DFT results

orthorhombic MgZnO₂ (Pmc2₁) doped with Nb at 3.12% of the Mg sites, i.e. 6.6×10²⁰ Nb per cm³, ordered-alloy model without spin-orbit coupling, periodic arrangement of neutral dopant atoms, undoped bulk r2SCAN cell dimensions
functional: TASK on r2SCAN geometries
remark: not checked against measurements
calculated mean energy of the majority-spin Nb d level in the gap relative to the VBM: 3.20 eV
calculated lower band edge of the majority-channel Nb d gap level with respect to the VBM: 3.19 eV
calculated maximum energy of the majority-spin Nb d-derived gap states above the VBM: 3.21 eV
filling fraction of the majority-spin Nb d state in the bandgap: 100 %
Nb character of the majority spin in-gap Nb d level: 80 %